gaseous BF(NH2), name: amidofluoroboron by ωB97X-D3(BJ) → ZPVE 0.860 eV, lowest harmonic frequency 422 cm^-1, highest ν_harm 3726 cm^-1
diamond cubic Si (Fd-3m), Ge on Si's site next to interstitial H, charge +1, nearly C3v symmetry by r²SCAN (remark: the structure may be metastable in r2SCAN) → d(H–Si) at the defect (64-atom host supercell, 1 k-point) 1.551 Å, net μ_spin 0 μB
a-In–Ga–Zn–O with cation ratio In:Ga:Zn = 1:1:4, In atom (neighbours O at 2.06, 2.06, 2.07, 2.08 and 2.58 Å; nearest metal Zn at 3.00 Å; 3.68 Å from the defect) at an O vacancy holding two H (charge +1; as two H on metals; the missing O was bonded to 1 In and 3 Zn; nearest metals Zn at 1.8 Å, Zn at 1.9 Å, Zn at 2.1 Å, In at 2.6 Å and Ga at 3.2 Å) by HSE06 on r2SCAN geometries (remark: a learned potential made the glass; this form is never the stable one in HSE06) → s contribution to the local spin moment in the PAW sphere -0.001 electrons, α minus β p-electron population in the atom's PAW sphere 0.000 electrons, net spin of d character in the atom's projector augmented-wave sphere 0.001 electrons
amorphous InGaZnO₄, O atom (bonded to 1 In and 2 Zn; 3.68 Å from the defect) at interstitial H (charge -1; as a hydroxyl; nearest metals Zn at 2.2 Å, Ga at 2.2 Å, Ga at 2.6 Å, Zn at 2.8 Å and In at 3.1 Å) by r²SCAN (remark: not checked against measurements; a learned potential made the glass; metals trap two of the electrons, and in HSE06 such forms are almost never as stable as charge +1; includes a lasting rearrangement of the glass; without the cell's charged background, about 0.2 eV higher per unit of positive charge; with the core hole its sign may differ) → initial-state chemical shift of the O 1s binding energy from its mean in the defect-free film -0.40 eV, O 1s binding energy shift in the initial-state approximation, relative to the same atom without the defect -0.09 eV